Formula  Symmetry  Method  Atomic volume [Å³ per atom]
Fe$_2$CaO$_4$  C222$_1$  r²SCAN+U  15.2